Simulation summary

Mo<sub>4</sub>C<sub>3</sub>Si (Pmm2, orthorhombic); optB88-vdW; heat of formation: 0.03 eV per atom
YNiB<sub>2</sub> (Amm2, orthorhombic); PBEsol (remark: without LO-TO splitting); ω<sub>max</sub>(Γ): 1010 cm^-1